- CaIr(BO3)2 (R-3): DFT (r2SCAN) elastic constant C11 278 GPa, elastic constant C12 127 GPa, elastic constant C13 99.9 GPa, elastic constant C33 147 GPa, elastic constant C44 51.5 GPa, elastic constant C14 22.2 GPa
- MgPdAg (P6_3/mmc): DFT (r2SCAN) ε′(633 nm) -10, imaginary dielectric function ε_2(633 nm) 3.4
- Y3MgRhIr2In2 (Amm2): DFT (r2SCAN) ħω_p 2.98 eV, root mean square (RMS) electron velocity on the Fermi surface 3.38 ×10⁵ m/s, product of resistivity and mean free path 21.0 ×10⁻¹⁶ Ω m², lowest plasma frequency ω_p 2.56 eV, maximum plasma frequency 3.63 eV, ρ_0λ along the best axis 13.6 ×10⁻¹⁶ Ω m²
- C10H12MnO4P (P-1): r2SCAN+rVV10 shortest H–C distance 1.09 Å, shortest C–O distance 1.15 Å, shortest H–P distance 1.42 Å, shortest Mn–C distance 1.80 Å
- YMgPd5P2 (P4/mmm): DFT (r2SCAN) (remark: metallic, and in good metals electrons carry most of the heat) bulk modulus divided by modulus of rigidity 2.49, longitudinal sound velocity 5.19 km s⁻¹, transverse wave speed c_T 2.65 km s⁻¹, Debye velocity 2.97 km s⁻¹, Debye temperature 353 K, minimal lattice thermal conductivity (k_min) 0.93 W m⁻¹ K⁻¹
- FeNiRh2 (I-4m2): DFT (r2SCAN) lightness in the CIE L*a*b* color space 87, CIELAB a* 0.00, CIE 1976 b* coordinate 2, CIELAB chroma C* 2
- monoclinic Sm2SiO4Te: r2SCAN shifted to the HSE06 gap (remark: 4f levels left out) calculated absorption threshold measured from the band-gap energy 0.72 eV, photon energy at which the direct absorption coefficient reaches 10 μm⁻¹ 3.47 eV, linear absorption coefficient (direct transitions, 589 nm) 0.00 per μm, ideal solar cell efficiency for a 0.5 μm thick absorber with direct absorption only 2.4 %
- CaAuSi (P6_3/mmc): DFT (r2SCAN) heat of formation -0.71 eV per atom
- Ni2Pd6Zn (Fmmm): DFT (r2SCAN) Ni-site V_zz 4.55 ×10²¹ V/m², asymmetry parameter of the electric field gradient at Ni 0.21, magnitude of C_Q(Ni) 17.8 MHz, maximum nickel nuclear quadrupole resonance (NQR) frequency 8.97 MHz, Zn-site V_zz -0.97 ×10²¹ V/m², asymmetry parameter of the electric field gradient at Zn 0.08
- SmAlGe (I4_1md): DFT (r2SCAN) average volume per atom 21.6 Å³/atom
- MnIr2Al8 (Immm): DFT (r2SCAN) heat of formation -0.58 eV per atom
- Ba2Sr3Mg3 (Immm): DFT (r2SCAN) μ_0M_s 0.001 T, spin polarisation at the Fermi level -21 %
- Mo5Mn (Cmmm): r2SCAN + SOC MAE per unit volume 0.35 MJ/m³, MAE 0.20 meV per magnetic atom, anisotropy field 3.1 T, dimensionless magnetic hardness (κ) 2.37, theoretical (BH)_max 16 kJ/m³, magnetic polarization J (spin only) 0.28 T
- Co5Ni3Al18 (Cm): DFT (r2SCAN) elastic constant C11 299 GPa, elastic constant C12 81.2 GPa, elastic constant C13 71.7 GPa, elastic constant C22 279 GPa, elastic constant C23 65.5 GPa, elastic constant C33 250 GPa
- CaTiSi2O7 (C2): DFT (r2SCAN) average volume per atom 11.4 Å³/atom
- Gd2OsIrP2O2 (P-4m2): DFT (r2SCAN) lightness in the CIE L*a*b* color space 72, CIELAB a* -3, CIE 1976 b* coordinate 5, CIELAB chroma C* 6
- ThPoO (P4/nmm): r2SCAN+rVV10 calculated smallest direct gap 0.83 eV, calculated SOC-corrected band gap 0.18 eV
- Sr5Si6 (Cmmm): DFT (r2SCAN) absorption cross section per unit volume of a small sphere in water from 400 to 700 nm 10 μm²/μm³, absorption cross section per unit volume of a small sphere in water from 700 to 1350 nm 11 μm²/μm³
- Bi4Co6O19 (R3): r2SCAN+U density of states at the Fermi level 0.21 per eV per atom
- V2W (P-3m1): DFT (r2SCAN) mean atoms-in-molecules (AIM) charge on V 0.55 e, mean atoms-in-molecules (AIM) charge on W -1.11 e
- RaSr2As2 (P-3m1): r2SCAN+rVV10 Ra-site V_zz 1.33 ×10²¹ V/m², asymmetry parameter of the electric field gradient at Ra 0.00, Sr-site V_zz 3.62 ×10²¹ V/m², asymmetry parameter of the electric field gradient at Sr 0.00, magnitude of C_Q(Sr) 26.7 MHz, maximum strontium nuclear quadrupole resonance (NQR) frequency 4.45 MHz
- C22H18O6 (C2): r2SCAN+rVV10 C 2p PDOS per atom integrated over occupied states 2.7, carbon 2p band centre (filled states only, valence band top at zero) -4.98 eV, H 1s PDOS per atom integrated over occupied states 0.7, hydrogen 1s band centre (filled states only, valence band top at zero) -5.54 eV, O 2p PDOS per atom integrated over occupied states 4.4, oxygen 2p band centre (filled states only, valence band top at zero) -3.83 eV
- YMgAl (P-62m): DFT (r2SCAN) resistivity × MFP, worst axis 101 ×10⁻¹⁶ Ω m²
- RaSr2O3 (P-3m1): DFT (r2SCAN) O 2p PDOS per atom integrated over occupied states 5.4, oxygen 2p band centre (filled states only, valence band top at zero) -0.71 eV
- PdPaBr6 (C2/m): r2SCAN+rVV10 shifted to the HSE06 gap refractive index n (λ → ∞) 2.32, optical dielectric constant 5.37, birefringence Δn at long wavelengths 0.531, Δn at 589 nm 0.788, photon energy at which the direct absorption coefficient reaches 1 μm⁻¹ 1.94 eV, calculated absorption threshold measured from the band-gap energy 0.02 eV
- CeNi2B2C (I4/mmm): DFT (r2SCAN) compression modulus 181 GPa
- CaMgCu10 (Pmmm): DFT (r2SCAN) absorptive part of the interband relative permittivity at 3 eV 7.6, absorptive part of the interband relative permittivity at 5 eV 3.8
- tetragonal GeO2: DFT (r2SCAN) first-order pressure coefficient of the electronic gap 50.7 meV/GPa, calculated derivative of the band gap with respect to ln V -12.4 eV, calculated logarithmic volume derivative of the minimum direct bandgap -12.4 eV, bulk modulus (K) 245 GPa [lab value: bulk modulus = 258 GPa (rutile, K' fixed at 7)]
- ScMgCd2 (Fm-3m): DFT (r2SCAN) ε′(633 nm) -0.75, imaginary dielectric function ε_2(633 nm) 12
- Co5PdS8 (F-43m): r2SCAN + SOC magnetic polarization J (spin only) 0.06 T
- LaScCu2Ga2 (P-3m1): DFT (r2SCAN) R(450 nm) 47 %, R(550 nm) 44 %, R(633 nm) 49 %, R(650 nm) 48 %
- La2WO4(TeO3)2 (C2/c): DFT (r2SCAN) elastic constant C44 49.5 GPa, elastic constant C55 35.9 GPa, elastic constant C66 42.3 GPa, elastic constant C15 6.6 GPa, elastic constant C25 8.5 GPa, elastic constant C35 -8.6 GPa